First-principles data

| formula | space group | system | theory | remark | result |
|---|---|---|---|---|---|
| ordered Cs0.5Li0.5Br | Immm | - | PET-OMAD-S (machine-learned potential) | - | average volume per atom 32.9 Å³ per atom |
| Pb6SSe5 | C2/m | - | DFT-HSE06 | - | average distance d_avg from Se to the 6 nearest atoms 3.078 Å |
| TiO | P-62m | Pd-on-Ti substitution (Pd_Ti) (6-fold site), 1 in every 18 substituted | GFN1-xTB (tight binding) | - | density of states N(E) averaged over approximately EF ± 0.4 eV 1.387 states/eV per atom |
| In2AuNiPd (11-20) | P3m1 | t_film = 6.5 Å | HISS | - | vacuum work function 4.50 eV |
| Au2SrGe2 (1 1 0) | P4/nmm | t_film = 6.7 Å | r²SCAN+SOC | - | vacuum work function 3.96 eV |
| monoclinic La2SiO5 | - | Sr-on-La substitution (Sr_La) (7-fold site), 1 in every 8 substituted | DFT-PBEsol | - | ΔE_sub 3.74 eV |
| Mo3Ta2S10 | Cm | sheet, number of layers: 1 | HSE06+D3(BJ) | - | vacuum work function 6.10 eV |
| InAu2 (1 0 0) | Cmc21 | t_film = 4.4 Å | DFT-PBEsol | doubtful: the cells may differ in a second way, such as a distortion that only some of them made, so their differences needn't come from the stated change | density of states N(E) averaged over approximately EF ± 0.2 eV 0.329 states/eV per atom |